DFT results

Formula  Symmetry  System  Theory  Formation energy [eV per atom]
orthorhombic NbSiC2  Pmc2_1  -  PET-MAD-S 1.6 (machine-learned potential)  -0.05
IrSnPb  P4/mmm  2 + 2 superlattice  DFT-r2SCAN  -0.11
orthorhombic Cs2PdBiSb (cesium palladium bismuth antimonide)  Amm2  1 + 1 superlattice  DFT-PBEsol  -0.45
orthorhombic Hf4RuRh3 intermetallic  Amm2  -  PET-OMat-S (machine-learned potential)  -0.85
rhombohedral Ru2SiGe  R-3m  4 + 4 superlattice  PET-MAD-S 1.6 (machine-learned potential)  -0.44
tetragonal BaAg2SbAs  I4mm  3 + 3 superlattice  DFT-r2SCAN  -0.57
tetragonal CsAgCdSe2 (cesium silver cadmium selenide)  I-4m2  -  MACE-MPA-0+D3(BJ) (machine-learned potential)  -0.71
trigonal HfNbSe2Te2  P3m1  -  r2SCAN+rVV10  -0.96